Computed values

a-SiO2 terminated by OH at an areal density of 4.1 nm⁻², band of the Si-O stretch of OH bonded to Si (mixed with the bend of OH bonded to Si; motion of the slab's own bonds; one mode per cell) at the reacting site after the step O-H* + (O)2MoCl3* → (O)3MoCl2* + HCl (earlier: MoCl5 binds at O-H and loses Cl as HCl, then the grafted group loses Cl as HCl to another O-H), 1.5 nm² cell | PBEsol (remark: one small patch, and a learned potential made the glass; the product may have lower forms) | mean length of the stretching bonds: 1.619 Å